Simulation summary

[GGA-PBEsol] adsorbate-free Si(001)-(2x1), band of the Ge-H stretch of GeH bonded to three Si (one mode per cell) at the reacting site after the step SiH2Cl2(g) → SiHCl2* + H* (at neighbouring atoms of two dimers in one row (bare Ge and bare Ge)), A_cell = 2.4 nm² (remark: not checked against measurements; the product may have lower forms): infrared intensity (per cell, field normal to the surface) = 11 km/mol
[r²SCAN+rVV10] α-cristobalite SiO₂(101) slab bearing 4.9 NH₂ per square nanometer of surface, band of the symmetric N-H stretch of weakly hydrogen-bonded NH2 bonded to Si (the lower in wavenumber of 2 such; one mode per cell) at the reacting site before the step N-H* + Hf(NEtMe)4 → N-Hf(NEtMe)3* + HNEtMe, A_cell = 1.6 nm² (remark: not checked against measurements; one of several forms of this termination): infrared intensity (per cell, field normal to the surface) = 4.6 km/mol